Simulation summary

According to HISS, CsSrBiBr₆ (space group P312, trigonal) has a calculated smallest direct gap of 4.826 eV.

At the DFT-PBEsol level, the (100) YMoN₃ surface (space group Ama2, orthorhombic) (11.2 Å thick layer) shows a calculated smallest direct gap of 1.585 eV.

According to hybrid DFT (HSE06), RbCaCl3 (space group I4/mcm) has a calculated smallest direct gap of 6.639 eV.

At the r2SCAN-L level, SnGe₄S₂Se₃ (space group R3m, rhombohedral) (remark: doubtful) shows a calculated smallest direct gap of 0.275 eV.